DFT results

Formula  System  Theory  Remark  Harmonic wavenumber of the lowest mode in the band [1/cm]  Upper end of the band's harmonic frequency range [1/cm]
clean Ru(0001)  band of the antisymmetric deformation of CH3 bonded to N (mixed with the umbrella of CH3 bonded to N; the higher in wavenumber of 2 such; 2 modes per cell) at the reacting site before the step NMe2* → MeN=CH2* + H* (earlier: NMe2 is adsorbed alone), cell area 1.0 nm²  r2SCAN+rVV10  such values missed their lab check in r2SCAN+rVV10  1472  1491